DFT results

When a Ga atom (bonded to 5 O; 3.02 Å from the defect) at an O vacancy holding one H (charge -1; as H on metal; the missing O was bonded to 3 In and 1 Ga; nearest metals In at 1.6 Å, In at 1.7 Å, In at 2.5 Å, In at 3.3 Å and In at 3.4 Å) in non-crystalline In–Ga–Zn oxide with [In]:[Ga]:[Zn] = 4:1:1 is calculated with r2SCAN (remark: such values missed their lab check; a learned potential made the glass; it may ionize in a larger cell; metals trap two of the electrons, and in HSE06 such forms are almost never as stable as charge +1; the sign means little, as η is near 1), the quadrupole coupling C_Q of ⁷¹Ga is 5.8 MHz and the field-gradient asymmetry η is 0.93.
We ran r2SCAN + a Boltzmann size-effect model on Li2AuGa [F-43m, no. 216] ((001) single crystal, transport along [110], fully diffuse surface scattering (p = 0)) (remark: not checked against measurements; its bulk resistivity comes from a calculation that missed its lab check) and found that its thin-film resistivity at 295 K (5 nm thick) is 17.8 μΩ cm, its thin-film resistivity at 295 K (10 nm thick) is 13.3 μΩ cm and its thin-film resistivity at 295 K (20 nm thick) is 10.8 μΩ cm.
We ran r2SCAN+rVV10 with HSE06 band edges on substitutional hydrogen on the sulfur site (H_S) in 1T-hafnium disulfide [P-3m1, no. 164] (remark: a further charge may be stable; this method missed its lab check) and found that its highest stable charge is 1 e and its lowest stable charge is 0.00 e.
When the hydrogen-aluminum pair (H_i–Al_Si) in beta-silicon nitride (q = -1, S = 1/2, approximate Cs symmetry) is calculated with HSE06 (remark: this charge is never the stable one), the net spin on all the Al atoms is 0.00 electrons, the net spin on all the H atoms is 0.80 electrons, the net spin on all the N atoms is 0.20 electrons and the net spin on all the Si atoms is 0.00 electrons.
We ran ωB97M-V//ωB97X-D3(BJ) on cleavage of the GeH3–OH bond in gas-phase GeH3(OH) (remark: not checked against measurements) and found that its bond dissociation energy at 0 K is 4.20 eV.
We ran r2SCAN on an aluminum-on-gold antisite (Al_Au) in AuAl [P2_1/m, no. 11] (2-fold Wyckoff position on a mirror plane (site symmetry m), lowest form of this kind found, cell angle β of 92°) and found that its relaxation volume (96-site supercell) is 1.1 Å³ and its Bader charge of the antisite Al atom is 0.71 e.
When antipolar orthorhombic (Pbca) HfO2 with Y on 6.25% of the cation sites, Ti on 3.12% of the cation sites and compensating vacancies on 1.56% of the O sites (stress-free, one quasi-random Hf29Y2TiO63 cell) is calculated with HSE06 on r2SCAN+rVV10 geometries (remark: not checked against measurements), the energy relative to the polar Pca21 phase is -11.2 meV per formula unit.
We ran LC-ωPBE-D3(BJ)/SMD//B3LYP-D4 on Si-Si bond oxidation by H2O2 in water (silicon cluster model SiH2(OH)-SiH2OH) (microsolvated by 3 additional H2O, etchant at 1 M, multistep oxidative route, not the lowest identified) (remark: this method missed its lab check) and found that its Gibbs energy barrier at 25 °C (largest rise from the reactants or any minimum reached first) is 112.1 kJ/mol.
When the reaction Ni(CH3C(O)CHC(CH2)O)* → Ni* + CH3C(O)CHC(CH2)O* on Si-terminated NiSi2(111) is calculated with r2SCAN+rVV10//rev-vdW-DF2 (remark: this method puts whole depositions too far uphill), the reaction energy (each species adsorbed separately) is 0.19 eV.
When the reaction Si-C + H2 → Si-H + H-C of one molecule with one Si-C bond in carbon-bridged OSG (SiCOH) with bridging CH2:O = 1:3 (model Si32C16O48H32) (single site chosen for a low-energy product: bond length 1.87 Å, Si under attack with 2 O and 2 C neighbors, departing C with 2 H and 2 Si neighbors and angles to the bond of 107°, 111° and 116°) is calculated with rev-vdW-DF2 on r2SCAN+rVV10 geometries (remark: barely checked against measurements; the glass is a bond-switching model; other bonds change too; probably about 0.2 eV too low, to judge by coupled cluster on molecules), the transition-state energy (relative to the free gas and the empty glass) is 2.80 eV and the activation barrier (from the molecule's lowest state beside the bond) is 2.95 eV.
We ran r2SCAN on an O atom (neighbours In at 2.20 Å (which has 5 O), In at 2.21 Å (5 O), In at 2.30 Å (5 O), In at 2.37 Å (5 O); 2.26 Å from the defect) at an O vacancy holding one H (charge +1; as H on metal; the missing O was bonded to 4 In; nearest metals In at 1.9 Å, In at 2.3 Å, In at 2.3 Å, In at 2.4 Å and In at 3.8 Å) in non-crystalline In–Ga–Zn oxide with [In]:[Ga]:[Zn] = 5:1:6 (remark: such values missed their lab check; a learned potential made the glass) and found that its quadrupole coupling C_Q of ¹⁷O is 2.21 MHz and its field-gradient asymmetry η is 0.59.
We ran HSE06 ΔSCF on an O atom (bonded to 2 Si at 1.62 to 1.64 Å with an angle of 134°; 6.0 Å into the amorphous SiO2 from the interface at the C face (000-1) of 4H-SiC) in a stack of nitrided SiO2 layer on the basal faces of 4H-SiC (remark: atoms' shifts narrowly missed their lab check; one small model of the interface) and found that its core-level O 1s binding-energy shift (relative to the mean line inside the amorphous SiO2) is 0.13 eV.
When a free-standing (-111) film of 5 cation layers cut from monoclinic (P21/c) HfO2 (with 1 H2O taken up on each face per 44 Å² cell) is calculated with one-shot HSE06 on r2SCAN+rVV10 orbitals and geometries (remark: not checked against measurements), the energy relative to the bulk monoclinic (P21/c) phase and free H2O at 0 K is 178.9 meV per cation.
When LuCu2Si2 [I4/mmm, no. 139] (DFT-r2SCAN optimised crystal structure) is calculated with LAK, the mean Fermi velocity is 8.91 ×10⁵ m/s.
When La4Si4I3 [C2/m, no. 12] (structure optimized with r2SCAN, axes chosen so that a > c > b) is calculated with r2SCAN+SOC + Boltzmann transport with a constant mean free path (remark: the same calculation in r2SCAN missed its lab check; without dispersion, so weakly bound layers or chains may lie too far apart; may not be converged; so anisotropic that a polycrystal's value can lie far from the mean; numerically unsure, as it hardly conducts in one direction), the ordinary weak-field Hall coefficient at 295 K (negative if electron-like) (averaged over directions) is -8.65 ×10⁻¹⁰ m³/C.
We ran ωB97M-V//ωB97X-D3(BJ) on the gas-phase dissociation RhCl(NH2)⁺ → RhCl⁺ + NH2 (remark: not checked against measurements) and found that its dissociation energy at 0 K is 2.59 eV.
We ran r2SCAN+rVV10 on dicarbonyl(methylcyclopentadienyl)(nitrosyl)molybdenum adsorbed on a full inhibitor layer of acetic acid (bound by AcOH → C2H3O* + O* + ½ H2; 3.9 per nm²) on Mo(110) (clean surface) (in-plane cell area 1.54 nm²) (remark: not checked against measurements) and found that its molecular adsorption energy (negative if bound) is -0.79 eV.
We ran transition-state theory with Eckart tunneling on PBE0-D3(BJ)//ωB97X-D3(BJ) on the gas-phase ligand exchange Pt(CH3)2(cod) + BH3 → PtH(CH3)(cod) + BH2CH3 (cod: 1,5-cyclooctadiene) (remark: not checked against measurements; overstated, as the saddle lies below the reactants) and found that its log10 of the rate constant in cm³ molecule⁻¹ s⁻¹ (100 °C, high-pressure limit) is -11.3, its log10 of the rate constant in cm³ molecule⁻¹ s⁻¹ (200 °C, high-pressure limit) is -11.8, its log10 of the rate constant in cm³ molecule⁻¹ s⁻¹ (300 °C, high-pressure limit) is -12.1 and its log10 of the rate constant in cm³ molecule⁻¹ s⁻¹ (400 °C, high-pressure limit) is -12.3.
We ran HSE06 on r2SCAN geometries on a Ga atom (bonded to 4 O; 3.14 Å from the defect) at an O vacancy holding one H (charge +1; as H on metal; the missing O was bonded to 1 In, 1 Ga and 2 Zn; nearest metals Zn at 1.6 Å, In at 2.2 Å, Zn at 2.6 Å, Ga at 3.1 Å and In at 3.4 Å) in a-InGaZnO4 model prepared by cooling at 270 K/ps (remark: such values missed their lab check; a learned potential made the glass; includes a lasting rearrangement of the glass) and found that its quadrupole coupling C_Q of ⁷¹Ga is -24.6 MHz.
We ran ωB97X-D3(BJ) on gaseous Ni(CO)2(N2)⁻ (doublet, anion of: dicarbonyl(dinitrogen)nickel) and found that its Hirshfeld charge on the Ni atom is -0.21 e, its Hirshfeld charge on each carbonyl ligand is -0.29 e, its Hirshfeld charge on the dinitrogen ligand is -0.20 e, its Hirshfeld spin population on the Ni atom is 0.11, its Hirshfeld spin population on each carbonyl ligand is 0.30 and its Hirshfeld spin population on the dinitrogen ligand is 0.28.
We ran PBEsol on r2SCAN geometries on an added Ag atom in a-Si:H (H content 10 at.%) (ensemble mean over amorphous models, lowest-energy site in each) (remark: not checked against measurements; a learned potential made the glass) and found that its transition level above valence band (+1/-1) is 0.45 eV.
When C atom adsorbed on Ru(0001) at an O precoverage of 9.8 nm⁻² (slab cell with a surface area of 1.02 nm²) is calculated with rev-vdW-DF2, the net Bader charge on the adsorbate is -0.48 e, the work function change on adsorption is 0.10 eV and the highest harmonic wavenumber of the adsorbate is 671 cm-1.
When the etch step (*Si)SiF3 + *Si-F → *Si + *Si + SiF4(g) (SiF4 leaving, with a neighbour's F; once the site has reacted with 2 F2) on Si(100)-(2×1):F with one F on each dimer atom (1.18 nm² slab cell) is calculated with transition-state theory on RPBE//r2SCAN+rVV10 (remark: r2SCAN+rVV10 missed its lab check on barriers), the log10 of the rate constant of crossing the barrier in s⁻¹ (25 °C) is -6.1, the log10 of the rate constant of crossing the barrier in s⁻¹ (250 °C) is 2.3 and the log10 of the rate constant of crossing the barrier in s⁻¹ (600 °C) is 6.9.
We ran spin-polarized r2SCAN+rVV10 on geometries relaxed without spin on a short-circuited metal-ferroelectric-metal capacitor of P4mm PbTiO3(001) with SrO-terminated SrRuO3(001) as the metal (17 cation planes thick, ending in TiO2, cubic perovskite SrRuO3 strained to fit the film, abrupt single-domain model, with Hf in place of all the outermost cations at its top interface, at the top electrode) (remark: the same calculation in r2SCAN+rVV10 missed its lab check; sensitive to spin; a band edge is near the Fermi level in r2SCAN+rVV10, so carriers may spill into the film; carriers spilled into the film in r2SCAN+rVV10, so barriers and fields reflect a pinned band edge, not the interface; includes any change in the interface's bonding) and found that its change in the electron barrier on polarization switching (pointing away from the electrode minus toward it) is 0.70 eV.
We ran optB88-vdW//rev-vdW-DF2 on OH adsorbed on the MeCp-precovered Ir(111) surface (1.9 MeCp/nm²) (slab cell with a surface area of 1.61 nm²) (remark: the same calculation in rev-vdW-DF2 missed its lab check on clean surfaces; the clean surface's cell may differ in width) and found that its change in adsorption energy from the clean surface (positive if weaker) is -0.12 eV.
We ran r2SCAN+rVV10 on lone Ta atom on a substrate-free h-BN monolayer having a single vacancy at an N site (remark: not checked against measurements; a trap on the path costs more to leave; from below, a trap on the path costs more to leave; leaving the opening costs more) and found that its barrier to pass through the sheet from where it lands (from above) is 2.05 eV and its barrier to pass through the sheet from where it lands (from below) is 2.06 eV.
We ran scalar-relativistic CCSD(T) on an isolated pair of neutral Na and W atoms (lowest electronic state found, head-on collision, by centre-of-mass energy) (remark: not checked against measurements) and found that its distance of closest approach (at 300 eV) is 0.739 Å, its distance of closest approach (at 1000 eV) is 0.527 Å and its distance of closest approach (at 3000 eV) is 0.362 Å.
When Cs2Cu5Se4 [Cmcm] (r2SCAN structure, axes a < c < b) is calculated with HSE06 + Boltzmann transport with a constant mean free path (remark: the same calculation in r2SCAN missed its lab check; so anisotropic that a polycrystal's value can lie far from the mean; numerically unsure, as it hardly conducts in one direction), the apparent carrier density from the size of the mean Hall coefficient at 295 K is 0.0195 ×10²² cm⁻³.
We ran ωB97M(2)//PBE0-D3(BJ) on the gas-phase reaction TiCl3(OtBu) → TiCl3(OH) + Me2C=CH2 (remark: not checked against measurements) and found that its activation enthalpy at 298 K (one step) is 153.9 kJ/mol.
We ran RPBE//r2SCAN+rVV10 on the reaction Ge2H5* → GeH2* + GeH3* (decomposition of an adsorbed fragment; the group's GeH3 moves to a surface Ge atom that is three or more bonds from its site, and its Ge atom bonds to a surface Ge atom that is bonded to its site) at the two atoms of one dimer (Ge-Ge2H5 and Ge-H) on (001)-(2×1) surface of Si with a Ge surface layer one atom thick, clean away from the reaction site (in-plane supercell area 2.36 nm²) (remark: not checked against measurements; other bonds change too) and found that its reaction energy is -0.37 eV.
When Mo/N-terminated β-Mo2N(001) with adsorbed Mo(NH2)I is calculated with RPBE//rev-vdW-DF2 (remark: the same calculation in rev-vdW-DF2 missed its lab check; the program warned about an electronic state), the formation energy (against Mo(s), HI(g), NH3(g) and H2(g)) is -1.26 eV.
When the initial uptake of SiH3Cl with no inhibitor on Ge(100)-(2×1), with one H on each dimer atom versus amorphous SiO2 with 4.1 OH per nm² (precursor at 10 Pa) is calculated with transition-state theory on ωB97M-V//r2SCAN+rVV10 (no better than guessing on published processes) (remark: r2SCAN+rVV10 missed its lab check on sticking probabilities; first steps on ideal surfaces, not a film's selectivity; one patch of a glass that a learned potential made; the slab has a lower form; this approach missed its lab check on selectivity), the log10 of the uptake rate on H-terminated Ge over that on SiO2 (600 °C) is -4.6.